crystal	symmetry	functional	volume [Å³/atom]
Mg₃In	I4/mmm	r²SCAN	22
BaPdZnAl	R3m	r²SCAN	25
Bi₂TiO₅	Cmcm	r²SCAN	16
C₁₀H₆Br₂O₂	P2₁/c	r²SCAN+rVV10	12
Tl2CoCr2Se6	C2/m	r²SCAN	24
TiNbWIr	F-43m	r²SCAN	16
Ca₂LaNi₂	C2/c	r²SCAN	26
Zr2FeAl3	R-3m	r²SCAN	17